compound  symmetry  method  formation enthalpy [eV per atom]
CaPbC4N4S4  C2  PET-OMAD-S (machine-learned potential)  -0.2
PdPt2Te3Se3  R3  DFT (r2SCAN)  -0.4
WSi5C6  P3m1  r2SCAN+D3(BJ)-ATM  -0.2
V2GaC  P63/mmc  DFT (r2SCAN)  -0.6
potassium aurate  Cmcm  DFT (r2SCAN)  -0.9
MnCoNiZn  F-43m  DFT (r2SCAN)  -0.2
Co7Cu  Fm-3m  hybrid DFT (HSE06)  -0.1
Sc4As3Te  Cmmm  DFT (PBEsol)  -1.4
WRh2  Immm  r2SCAN+SOC  -0.2
Ba2Zn3  R-3m  DFT (PBEsol)  -0.1
Be5Hf  P6/mmm  optPBE-vdW  -0.2
BeHgGeSe4  I-4  SevenNet-0 (machine-learned potential)  -0.4